Simulation summary

* Be2Si3C4 in #115: DFT-r2SCAN reflectance at 58.4 nm by TDDFT 41.0 %, reflectance at 30.4 nm by TDDFT 0.86 %, depth of absorption at 58.4 nm by TDDFT 9.4 nm, depth of absorption at 30.4 nm by TDDFT 52.2 nm
* RuRe5B2 in #38: DFT-r2SCAN reflectance at 58.4 nm by TDDFT 41.3 %, reflectance at 30.4 nm by TDDFT 0.57 %, depth of absorption at 58.4 nm by TDDFT 4.2 nm, depth of absorption at 30.4 nm by TDDFT 34.2 nm
* V3P5 in #8: DFT-r2SCAN reflectance at 58.4 nm by TDDFT 40.4 %, reflectance at 30.4 nm by TDDFT 0.13 %, depth of absorption at 58.4 nm by TDDFT 11.9 nm, depth of absorption at 30.4 nm by TDDFT 49.9 nm
* IrOs2B6 in #59: DFT-r2SCAN reflectance at 58.4 nm by TDDFT 35.5 %, reflectance at 30.4 nm by TDDFT 1.63 %, depth of absorption at 58.4 nm by TDDFT 5.3 nm, depth of absorption at 30.4 nm by TDDFT 22.7 nm